Computed values

When a carbon dopant on an oxygen site in B1 MgO (charge state +4, C_3v symmetry) is calculated with r2SCAN, the average distance between the defect C atom and 3 neighboring O atoms is 1.467 Å and the total magnetic moment (spin contribution) is 0 μ_B.